Relaxed structures from a DFT study of these cases:
- C on O's site with added H near the interface of amorphous Al2O3 on amorphous InGa3Zn2O8
- C on O's site near the interface of amorphous Al2O3 on amorphous InGa3Zn2O8

They can include metastable forms and reference structures, such as a clean host or a free molecule. Learned potentials proposed many of the starting structures, and made any amorphous part.

A periodic cell (Al52CGa30In10O157Zn20, charge +2), relaxed in r2SCAN:
270
Lattice="11 0 0 0 11 0 0 0 25.3497" pbc="T T T"
O 7.875 9.363 0.207
Ga 8.337 3.91 0.283
O 0.306 9.905 0.292
In 2.545 3.874 0.412
Zn 7.531 0.302 0.634
O 5.591 7.169 0.642
Zn 3.65 0.64 0.685
Ga 9.596 9.088 0.926
Ga 5.55 5.22 0.951
Ga 3.451 7.319 1.018
O 8.955 5.478 1.119
O 5.849 3.188 1.186
O 3.693 5.443 1.155
In -0.001 6.189 1.247
O 1.53 7.718 1.208
O 8.996 2.827 1.633
O 3.036 2.267 1.66
Zn 10.94 2.877 1.698
O 3.311 10.075 1.736
O 0.393 1.001 1.771
Zn 1.46 9.674 1.918
O 6.271 0.344 2.139
O 8.993 10.547 2.118
O 0.791 4.472 2.315
O 9.866 7.782 2.319
Ga 6.028 2.08 2.607
O 6.01 5.5 2.789
Zn 8.306 6.375 2.762
O 3.953 7.788 2.789
Ga 10.296 0.371 3.132
O 7.26 7.979 3.068
Zn 8.684 3.62 3.326
Ga 2.814 1.995 3.439
Ga 5.636 7.268 3.366
In 7.288 10.001 3.415
Ga 3.866 9.852 3.461
O 0.37 9.819 3.598
O 4.638 2.535 3.853
Zn 4.765 4.569 3.895
O 0.951 6.722 3.878
O 7.243 2.409 3.968
Ga 10.696 8.06 3.956
O 2.865 0.332 4.131
Ga 1.265 4.819 4.065
O 9.963 1.829 4.263
O 8.705 5.214 4.315
Zn 2.796 7.133 4.326
O 5.441 9.756 4.392
O 1.734 2.944 4.544
O 3.104 5.206 4.691
O 8.604 10.648 4.939
O 2.981 8.9 5.047
Zn 1.609 10.31 5.114
Ga 8.281 1.483 5.237
O 5.196 7.2 5.19
Ga 5.476 2.435 5.553
O 5.886 4.251 5.629
O 9.994 7.957 5.625
Zn 10.696 2.886 5.779
O 0.495 4.686 5.804
Ga 4.669 8.839 5.98
O 6.639 1.162 6.195
In 7.791 4.974 6.222
Zn 4.792 5.833 6.424
O 8.748 2.85 6.505
In 2.412 3.851 6.511
Zn 10.684 6.281 6.578
O 4.011 2.422 6.712
In 9.012 9.488 6.66
O 0.523 10.268 6.66
O 4.529 10.423 7.005
O 6.993 9.082 7.197
O 0.897 2.409 7.349
Ga 6.312 10.779 7.44
O 9.138 5.737 7.546
O 1.251 7.027 7.469
Zn 1.499 0.575 7.656
O 6.282 5.975 7.702
Ga 0.787 8.731 7.73
O 3.606 5.072 7.758
O 4.184 8.004 7.795
O 8.652 0.181 8.074
Ga 4.375 1.874 8.417
In 7.936 2.202 8.447
O 10.037 8.832 8.445
Zn 2.818 6.71 8.61
O 6.045 1.146 8.743
Ga 3.81 9.742 8.654
O 3.06 0.696 8.844
In 6.128 7.773 8.828
O 1.983 9.431 8.899
Ga 5.385 4.787 8.964
Ga 0.222 2.674 9.075
O 7.048 3.949 9.139
Zn 8.704 5.078 9.292
O 9.546 3.179 9.543
O 0.13 0.832 9.616
O 5.436 9.666 9.623
O 4.389 3.247 9.658
O 1.43 3.913 9.675
Ga 9.485 10.904 9.746
Ga 9.458 7.887 9.892
O 4.877 6.232 10.046
O 7.715 7.359 10.13
Zn 1.763 10.963 10.275
Zn 6.236 0.207 10.544
O 10.003 6.23 10.466
O 8.152 0.954 10.61
Ga 2.862 3.232 10.653
O 2.18 6.841 10.655
O 9.817 9.465 10.955
In 0.723 5.311 11.197
O 2.908 9.816 11.286
O 2.32 1.652 11.412
Ga 3.941 6.075 11.609
In 9.095 2.578 11.678
Zn 8.086 6.381 11.846
Ga 2.186 8.294 11.867
O 2.907 4.549 11.958
O 5.303 0.86 12.122
O 10.993 3.447 12.098
O 8.263 4.511 12.143
Zn 3.547 0.212 12.455
O 5.58 5.266 12.547
Ga 0.986 1.609 12.747
O 3.598 7.459 12.832
Ga 9.91 9.208 12.8
O 10.22 1.056 12.872
O 8.374 8.04 12.975
O 0.626 8.365 12.983
C 5.678 4.223 13.246
O 0.478 5.717 13.28
O 1.885 0.103 13.486
Ga 6.335 1.181 13.566
O 7.895 2.181 13.612
Zn 3.697 3.571 13.593
Al 7.845 4.099 13.821
Al 0.179 4.091 13.858
O 1.545 2.862 13.97
Al 0.631 7.113 14.295
Ga 7.238 8.751 14.252
O 6.715 10.489 14.294
O 9.641 10.027 14.429
O 9.544 3.983 14.555
Al 3.783 7.536 14.628
Ga 9.507 0.983 14.655
O 7.561 5.695 14.73
O 4.217 5.807 15.041
O 5.785 7.724 14.983
O 3.377 9.302 15.062
Al 2.039 10.543 15.12
O 2.107 6.896 15.173
O 5.583 1.563 15.261
O 10.277 7.415 15.383
Al 5.907 5.855 15.516
O 3.266 3.529 15.603
O 10.687 1.98 15.847
Al 1.568 2.576 15.808
O 0.824 4.367 15.779
Al 2.603 5.248 15.816
Al 8.724 6.599 15.792
O 2.4 1.016 16.017
O 8.11 8.367 15.988
Al 9.968 9.134 16.007
O 0.695 9.769 16.02
Al 6.532 0.246 16.082
O 8.342 0.457 16.095
Al 4.796 2.856 16.221
Al 9.972 3.691 16.334
O 5.929 4.206 16.369
Al 4.054 9.385 16.707
O 5.713 9.834 16.664
O 8.292 3.03 16.867
O 9.124 5.295 16.912
Al 6.365 8.183 16.9
O 6.813 6.405 17.1
O 4.296 7.718 17.163
Al 7.433 4.515 17.292
Al 8.252 1.46 17.556
O 2.663 5.398 17.571
O 2.941 10.256 17.616
O 4.337 2.112 17.709
Al 1.211 9.701 17.749
O 1.658 2.639 17.764
O 6.614 0.968 17.878
Al 2.793 1.097 17.913
O 10.252 9.204 18.048
O 10.469 3.555 18.18
Al 2.993 7.039 18.177
O 1.515 8.032 18.21
Al 1.345 4.406 18.367
O 0.992 0.274 18.581
O 9.513 0.975 18.632
Al 0.089 1.903 18.568
O 0.273 5.798 18.589
O 6.922 8.466 18.551
Al 9.616 5.114 18.915
O 7.635 4.828 19.033
Al 7.378 6.786 18.993
Al 10.881 7.486 18.961
Al 5.31 1.576 19.124
O 9.126 6.916 19.066
Al 9.588 10.337 19.35
O 3.521 0.936 19.642
O 4.708 9.254 19.656
O 3.531 6.77 19.813
Al 6.438 9.722 19.754
O 6.145 2.864 20.143
O 1.995 4.261 20.084
O 6.046 6.395 20.116
O 8.123 10.109 20.216
O 0.612 1.936 20.27
O 5.926 0.408 20.387
Al 1.094 0.184 20.482
Al 6.24 4.642 20.545
O 9.909 4.761 20.642
O 2.167 9.742 20.579
Al 3.825 10.455 20.612
O 0.288 7.522 20.692
Al 4.926 7.746 20.656
O 10.559 10.351 20.789
Al 3.039 5.477 20.871
Al 1.434 3.049 21.275
O 4.477 4.56 21.374
O 6.42 8.699 21.36
Al 6.753 1.687 21.501
Al 0.144 5.848 21.544
Al 1.818 8.17 21.56
O 8.423 2.373 21.941
O 3.675 8.206 21.913
Al 7.79 9.639 21.918
O 7.317 4.875 22.017
O 1.89 6.251 21.959
Al 9.003 4.228 22.088
O 1.137 0.426 22.276
O 2.796 2.462 22.278
O 0.479 3.974 22.394
O 4.046 10.956 22.402
Al 10.754 10.225 22.617
O 7.109 0.122 22.711
Al 4.271 3.36 22.655
O 5.754 2.425 22.816
O 9.873 5.987 22.808
O 9.233 9.082 22.76
Al 2.617 0.823 23.039
O 0.929 8.854 23.057
O 5.125 6.41 23.285
Al 6.685 5.766 23.419
Al 4.287 7.89 23.507
Al 5.479 10.81 23.478
Al 8.824 1.764 23.571
Al 9.356 7.471 23.561
O 10.11 0.566 23.91
O 9.36 3.607 23.946
O 7.668 7.135 23.991
Al 0.132 3.98 24.084
O 5.504 9.127 24.054
O 4.161 3.487 24.416
O 2.212 0.539 24.696
Al 5.795 2.575 24.745
O 2.976 8.006 24.658
O 6.726 4.601 24.808
Al 1.152 8.398 24.8
O 5.208 0.84 24.883
O 7.609 1.934 24.861
O 0.995 5.188 24.995
O 10.366 7.706 24.996
Al 6.666 8.196 25.041
O 0.637 2.617 25.099
Al 0.515 0.759 25.258

A periodic cell (Al52CGa30In10O157Zn20, charge +4), relaxed in r2SCAN:
270
Lattice="11 0 0 0 11 0 0 0 25.3497" pbc="T T T"
O 7.873 9.407 0.215
Ga 8.303 3.942 0.266
O 0.318 9.926 0.305
In 2.558 3.877 0.37
O 5.53 7.125 0.435
Zn 7.476 0.334 0.619
Zn 3.68 0.674 0.692
Ga 5.551 5.235 0.93
Ga 9.598 9.134 0.925
Ga 3.427 7.294 1.02
O 8.896 5.523 1.096
O 5.926 3.255 1.175
O 3.688 5.425 1.192
In 10.957 6.214 1.244
O 1.524 7.729 1.229
O 8.994 2.882 1.633
O 3.075 2.315 1.661
Zn 10.939 2.923 1.679
O 0.417 1.052 1.761
O 3.32 10.133 1.769
Zn 1.481 9.685 1.912
O 8.998 10.589 2.126
O 6.264 0.414 2.163
O 9.847 7.82 2.326
O 0.711 4.533 2.364
Ga 6.043 2.155 2.613
Zn 8.274 6.437 2.733
O 6.008 5.567 2.77
O 3.966 7.809 2.766
O 7.211 8.05 2.966
Ga 10.313 0.428 3.102
Zn 8.685 3.712 3.299
Ga 2.818 2.06 3.434
Ga 5.63 7.318 3.395
In 7.293 10.053 3.401
Ga 3.891 9.949 3.481
O 0.375 9.869 3.587
O 4.643 2.621 3.85
Zn 4.73 4.646 3.854
O 0.93 6.79 3.949
O 7.238 2.503 3.993
Ga 10.675 8.129 3.951
Ga 1.244 4.888 4.083
O 2.898 0.418 4.173
O 9.976 1.857 4.265
O 8.704 5.299 4.305
Zn 2.781 7.207 4.285
O 5.458 9.827 4.42
O 1.743 3.009 4.555
O 3.102 5.283 4.719
O 2.998 8.958 5.039
O 8.542 10.714 4.967
Zn 1.609 10.359 5.075
Ga 8.294 1.558 5.221
O 5.235 7.272 5.217
Ga 5.484 2.531 5.544
O 5.872 4.347 5.63
O 9.972 8.062 5.627
Zn 10.724 2.923 5.757
O 0.494 4.739 5.831
Ga 4.673 8.903 5.982
In 7.786 5.03 6.193
O 6.653 1.293 6.258
Zn 4.788 5.893 6.423
O 8.778 2.93 6.488
In 2.421 3.913 6.503
Zn 10.64 6.353 6.501
O 4.023 2.491 6.731
In 8.963 9.56 6.662
O 0.563 10.393 6.652
O 4.504 10.475 7.032
O 6.957 9.16 7.231
O 0.904 2.473 7.375
Ga 6.286 10.862 7.418
O 9.096 5.861 7.52
O 1.146 7.134 7.455
Zn 1.628 0.68 7.556
O 6.237 6.064 7.747
Ga 0.76 8.86 7.704
O 3.594 5.145 7.798
O 4.167 8.049 7.828
O 8.657 0.255 8.089
Ga 4.391 1.92 8.429
In 7.92 2.239 8.382
Zn 2.733 6.801 8.445
O 10.025 8.982 8.466
Ga 3.801 9.782 8.683
O 6.037 1.163 8.788
O 3.053 0.764 8.871
In 6.124 7.847 8.856
O 1.978 9.46 8.909
O 7.03 3.986 9.03
Ga 5.365 4.848 8.957
Ga 0.191 2.682 9.085
Zn 8.69 5.093 9.208
O 9.512 3.217 9.565
O 0.087 0.898 9.735
O 4.361 3.299 9.667
O 1.397 3.925 9.739
O 5.373 9.675 9.709
Ga 9.479 10.911 9.758
Ga 9.476 7.949 9.859
O 7.729 7.49 10.135
Zn 1.725 10.99 10.249
O 5.066 6.177 10.261
O 9.958 6.269 10.453
Zn 6.23 0.214 10.576
O 2.111 6.855 10.646
O 8.149 0.903 10.689
Ga 2.838 3.218 10.663
O 9.87 9.468 10.995
In 0.621 5.303 11.19
O 2.827 9.838 11.309
O 2.331 1.662 11.476
Ga 3.735 6.201 11.453
In 9.058 2.558 11.676
C 6.077 3.391 11.774
Zn 8.153 6.455 11.766
Ga 2.1 8.336 11.899
O 3.027 4.546 11.986
O 10.966 3.446 12.141
O 5.275 0.835 12.183
O 8.253 4.61 12.189
Zn 3.524 0.178 12.494
O 5.481 3.896 12.612
Ga 0.982 1.573 12.781
O 3.543 7.459 12.813
Ga 9.896 9.158 12.826
O 10.192 1.103 12.986
O 8.364 8.015 13.009
O 0.599 8.307 13.025
O 0.629 5.683 13.296
O 7.727 2.389 13.539
O 1.862 0.083 13.554
Ga 6.357 1.15 13.594
Zn 3.335 3.904 13.749
Al 0.271 4.076 13.879
Al 8.122 4.128 13.87
O 1.577 2.832 14.014
Ga 7.206 8.706 14.273
O 6.765 10.47 14.295
Al 0.659 7.074 14.354
O 9.745 9.939 14.484
O 9.689 4.001 14.603
Al 3.797 7.508 14.601
O 7.482 5.54 14.744
Ga 9.738 0.824 14.783
O 4.201 5.681 14.888
O 5.748 7.644 14.952
O 3.418 9.27 15.079
O 2.149 6.88 15.237
Al 2.08 10.51 15.187
O 5.576 1.528 15.285
O 10.261 7.325 15.402
Al 5.853 5.778 15.56
O 3.319 3.482 15.661
O 0.912 4.355 15.828
Al 8.659 6.565 15.84
O 10.77 1.958 15.916
Al 1.616 2.526 15.908
Al 2.594 5.253 15.941
O 8.403 0.443 16.042
O 8.09 8.331 15.978
Al 6.585 0.213 16.067
O 2.456 0.977 16.092
Al 10.033 9.033 16.069
O 0.753 9.684 16.058
Al 4.789 2.733 16.358
Al 10.034 3.703 16.39
O 5.865 4.153 16.478
O 8.316 3.029 16.75
Al 4.088 9.343 16.733
O 5.752 9.807 16.67
O 9.146 5.269 16.909
O 6.86 6.368 17.05
Al 6.37 8.143 16.952
O 4.368 7.663 17.189
Al 7.455 4.48 17.29
Al 8.358 1.475 17.473
O 2.767 5.378 17.672
O 2.971 10.174 17.676
O 6.707 1.038 17.765
O 1.69 2.634 17.829
Al 1.237 9.62 17.816
O 4.333 1.962 17.889
Al 2.751 0.987 18.085
O 10.283 9.141 18.055
O 10.422 3.493 18.195
O 1.555 7.934 18.223
Al 3.093 7.034 18.308
O 0.954 0.252 18.504
Al 1.437 4.374 18.463
O 9.507 0.94 18.618
Al 0.075 1.874 18.609
O 0.303 5.71 18.591
O 6.952 8.425 18.576
O 7.671 4.801 19.019
Al 9.637 5.056 18.954
Al 7.431 6.763 19.039
Al 10.927 7.4 18.993
Al 5.611 1.6 19.067
O 9.171 6.866 19.059
Al 9.619 10.314 19.363
O 4.724 9.156 19.75
Al 6.428 9.656 19.814
O 3.061 0.706 19.905
O 3.588 6.739 19.951
O 6.266 2.865 20.138
O 6.101 6.366 20.128
O 2.03 4.232 20.163
O 8.142 10.068 20.209
O 5.982 0.416 20.307
O 0.571 1.923 20.292
Al 1.239 0.18 20.434
O 2.003 9.513 20.488
Al 6.281 4.628 20.557
O 9.918 4.724 20.679
O 0.27 7.395 20.73
Al 3.659 10.166 20.746
O 10.601 10.399 20.775
Al 5.013 7.645 20.903
Al 3.078 5.43 20.965
Al 1.431 2.989 21.312
O 4.53 4.493 21.384
O 6.48 8.694 21.421
Al 6.811 1.655 21.512
Al 0.174 5.769 21.606
Al 1.763 8.093 21.595
Al 7.851 9.649 21.926
O 8.451 2.376 21.962
O 7.333 4.88 22.022
O 1.935 6.233 22.038
O 3.624 8.418 21.951
Al 8.998 4.216 22.118
O 1.23 0.353 22.251
O 2.792 2.462 22.335
O 0.514 3.978 22.418
O 4.08 10.958 22.424
Al 4.295 3.297 22.648
Al 10.806 10.232 22.579
O 7.142 0.131 22.692
O 5.772 2.37 22.806
O 5.187 6.654 22.836
O 9.28 9.094 22.766
O 9.896 5.96 22.862
Al 2.657 0.813 23.051
O 0.911 8.82 23.074
Al 6.654 5.851 23.344
Al 4.282 8.007 23.522
Al 5.512 10.869 23.48
Al 8.874 1.781 23.587
Al 9.377 7.478 23.559
O 10.17 0.596 23.896
O 9.372 3.617 23.964
O 7.664 7.18 23.96
Al 0.132 4.024 24.1
O 5.51 9.197 24.091
O 4.205 3.529 24.4
O 2.241 0.56 24.712
Al 5.835 2.617 24.73
O 6.681 4.653 24.725
O 2.969 7.982 24.667
Al 1.14 8.4 24.813
O 5.256 0.88 24.913
O 7.633 1.968 24.856
O 1 5.221 25.021
O 10.351 7.726 25.02
Al 6.684 8.238 25.028
O 0.67 2.655 25.101
Al 0.542 0.783 25.252

A periodic cell (Al52CGa30In10O157Zn20, charge +4), relaxed in r2SCAN:
270
Lattice="11 0 0 0 11 0 0 0 25.3497" pbc="T T T"
O 7.867 9.4 0.189
Ga 8.29 3.932 0.258
O 0.29 9.899 0.278
In 2.539 3.862 0.385
O 5.503 7.111 0.392
Zn 7.513 0.334 0.648
Zn 3.65 0.655 0.689
Ga 5.532 5.227 0.92
Ga 9.58 9.109 0.913
Ga 3.404 7.285 1.001
O 8.882 5.511 1.087
O 5.917 3.249 1.17
O 3.671 5.419 1.175
O 1.502 7.71 1.208
In 10.949 6.191 1.254
O 8.989 2.874 1.621
O 3.053 2.292 1.662
Zn 10.931 2.884 1.683
O 3.285 10.102 1.741
O 0.388 1.01 1.751
Zn 1.443 9.667 1.901
O 8.975 10.578 2.106
O 6.252 0.407 2.155
O 9.828 7.806 2.317
O 0.715 4.493 2.354
Ga 6.033 2.147 2.61
Zn 8.246 6.434 2.715
O 3.945 7.79 2.745
O 5.993 5.566 2.752
O 7.181 8.048 2.919
Ga 10.285 0.402 3.111
Zn 8.678 3.725 3.28
Ga 2.812 2.042 3.441
Ga 5.609 7.316 3.387
In 7.264 10.041 3.398
Ga 3.855 9.915 3.453
O 0.346 9.841 3.582
O 4.634 2.607 3.846
Zn 4.731 4.641 3.857
O 0.896 6.747 3.91
O 7.248 2.512 3.957
Ga 10.652 8.096 3.953
Ga 1.232 4.847 4.083
O 2.874 0.389 4.151
O 9.979 1.851 4.263
O 8.69 5.312 4.292
Zn 2.747 7.17 4.252
O 5.422 9.778 4.39
O 1.739 2.98 4.57
O 3.084 5.261 4.696
O 8.553 10.713 4.922
O 2.95 8.926 4.998
Zn 1.582 10.35 5.071
Ga 8.281 1.562 5.192
O 5.22 7.244 5.204
Ga 5.459 2.531 5.548
O 5.865 4.339 5.612
O 9.965 8.031 5.637
Zn 10.708 2.897 5.784
O 0.48 4.711 5.832
Ga 4.604 8.864 5.957
O 6.634 1.264 6.189
In 7.78 5.051 6.184
Zn 4.76 5.881 6.425
O 8.74 2.936 6.475
In 2.408 3.895 6.52
Zn 10.661 6.329 6.537
In 8.993 9.583 6.64
O 0.536 10.347 6.647
O 4.022 2.48 6.745
O 4.464 10.461 6.976
O 6.979 9.18 7.2
Ga 6.239 10.849 7.343
O 0.891 2.443 7.395
O 1.189 7.084 7.476
Zn 1.593 0.63 7.595
O 9.112 5.822 7.552
O 6.269 6.018 7.717
Ga 0.776 8.802 7.698
O 3.589 5.123 7.787
O 4.132 8.033 7.767
O 8.746 0.279 8.03
In 7.92 2.221 8.369
Ga 4.391 1.921 8.453
O 10.031 8.967 8.477
Zn 2.751 6.743 8.629
Ga 3.778 9.78 8.638
O 6.056 1.139 8.739
In 6.081 7.847 8.772
O 3.061 0.755 8.872
O 1.96 9.505 8.875
Ga 5.349 4.836 8.953
Ga 0.213 2.655 9.121
O 7.012 3.949 9.146
Zn 8.672 5.017 9.212
O 9.502 3.146 9.573
O 4.384 3.289 9.687
O 5.333 9.668 9.659
Ga 9.536 10.815 9.675
O 0.102 0.874 9.777
O 1.413 3.894 9.784
Ga 9.456 7.924 9.859
O 4.893 6.277 10.083
O 7.655 7.743 10.118
Zn 1.757 10.974 10.286
Zn 6.258 0.141 10.523
O 1.912 6.884 10.51
O 9.721 6.216 10.565
O 8.182 0.76 10.66
Ga 2.884 3.247 10.728
O 9.927 9.422 10.989
In 0.59 5.378 11.105
O 2.826 9.78 11.324
O 2.374 1.641 11.485
In 9.195 2.285 11.669
Zn 7.926 6.737 11.733
Ga 4.386 5.969 11.807
Ga 2.197 8.175 11.791
O 3.156 4.531 12.041
O 5.336 0.825 12.131
O 10.771 3.582 12.05
O 7.206 5.04 12.336
Zn 3.641 0.058 12.465
C 5.963 4.905 12.627
O 3.653 7.409 12.794
Ga 9.991 9.167 12.821
Ga 1.175 1.456 12.882
O 10.376 1.011 12.972
O 0.68 8.327 12.997
O 8.389 8.092 13.06
O 0.711 5.702 13.227
O 7.864 2.329 13.412
O 5.676 3.971 13.457
Ga 6.358 1.217 13.555
O 2.069 0.059 13.658
Al 0.242 4.102 13.715
Zn 3.58 3.851 13.772
O 1.555 2.889 13.967
Al 0.693 7.083 14.287
Ga 7.265 8.817 14.328
O 6.797 10.568 14.349
Al 7.952 3.817 14.438
O 9.681 4.169 14.478
O 9.779 9.938 14.502
Al 3.8 7.569 14.602
Ga 9.791 0.81 14.761
O 7.472 5.525 14.912
O 4.194 5.802 14.998
O 5.818 7.736 15.018
O 3.522 9.307 15.142
O 2.143 6.953 15.228
O 5.609 1.639 15.266
Al 2.166 10.518 15.312
O 10.306 7.331 15.358
O 3.293 3.526 15.681
Al 5.824 5.885 15.657
O 10.761 2.052 15.813
O 0.895 4.415 15.832
Al 8.723 6.581 15.79
Al 1.593 2.607 15.88
Al 2.592 5.319 15.915
O 8.466 0.616 16.029
O 8.165 8.359 16.014
Al 6.673 0.383 16.106
Al 10.102 9.019 16.081
O 0.796 9.688 16.101
O 2.417 1.053 16.168
O 8.135 3.202 16.195
Al 10.104 3.84 16.253
Al 4.78 2.792 16.391
O 5.768 4.258 16.582
Al 4.202 9.398 16.787
O 5.859 9.954 16.781
O 9.185 5.304 16.905
Al 6.475 8.235 16.979
O 6.872 6.435 17.14
Al 7.429 4.579 17.203
O 4.469 7.731 17.26
Al 8.553 1.8 17.399
O 2.973 10.168 17.65
O 6.832 1.425 17.694
O 2.854 5.426 17.66
O 4.314 1.959 17.906
O 1.527 2.738 17.855
Al 1.248 9.564 17.881
O 9.852 3.185 18.028
Al 2.732 0.972 18.1
O 10.323 9.058 18.066
O 1.571 7.834 18.201
Al 3.186 7.073 18.333
O 0.967 0.258 18.487
O 9.491 0.807 18.518
Al 1.664 4.412 18.521
O 0.267 5.456 18.549
Al 10.997 1.837 18.603
O 7.026 8.463 18.617
Al 9.557 4.929 18.948
Al 10.948 7.245 18.938
Al 5.689 1.686 19.021
O 7.651 4.738 18.957
Al 7.443 6.761 19.01
O 9.193 6.77 19.059
Al 9.588 10.248 19.34
O 4.728 9.159 19.75
Al 6.434 9.673 19.832
O 3.015 0.689 19.919
O 3.609 6.729 19.989
O 6.128 6.372 20.122
O 6.02 0.446 20.216
O 6.24 2.894 20.187
O 2.124 4.228 20.218
O 0.529 1.946 20.274
O 8.145 10.064 20.255
Al 1.216 0.171 20.409
O 1.972 9.471 20.408
Al 6.267 4.64 20.574
O 9.912 4.63 20.666
O 0.313 7.284 20.662
Al 3.627 10.137 20.744
O 10.595 10.379 20.746
Al 5.034 7.647 20.927
Al 3.115 5.455 21.058
Al 1.437 2.967 21.31
O 4.553 4.503 21.446
O 6.457 8.714 21.442
Al 6.798 1.651 21.504
Al 0.177 5.714 21.609
Al 1.743 8.069 21.566
O 3.595 8.448 21.936
O 8.43 2.368 21.958
O 7.322 4.887 22.026
Al 7.841 9.644 21.951
Al 8.971 4.202 22.121
O 1.933 6.236 22.087
O 1.23 0.327 22.218
O 2.788 2.437 22.335
O 0.54 3.973 22.419
O 4.08 10.955 22.403
Al 10.79 10.217 22.554
O 7.126 0.131 22.686
Al 4.29 3.268 22.663
O 5.76 2.337 22.818
O 9.867 5.944 22.817
O 5.169 6.689 22.791
O 9.275 9.076 22.763
Al 2.649 0.788 23.041
O 0.887 8.796 23.037
Al 6.621 5.854 23.34
Al 9.359 7.454 23.547
Al 4.258 8.032 23.511
Al 5.499 10.881 23.482
Al 8.853 1.762 23.577
O 10.159 0.581 23.866
O 7.641 7.177 23.945
O 9.367 3.602 23.95
Al 0.129 3.985 24.1
O 5.491 9.206 24.089
O 4.189 3.514 24.407
O 2.943 7.977 24.647
O 2.219 0.523 24.693
Al 5.817 2.599 24.742
O 6.662 4.649 24.713
Al 1.113 8.376 24.788
O 5.223 0.875 24.916
O 7.622 1.954 24.855
O 0.977 5.193 25.021
O 10.338 7.691 25.003
Al 6.665 8.239 25.019
O 0.66 2.619 25.094
Al 0.522 0.753 25.241
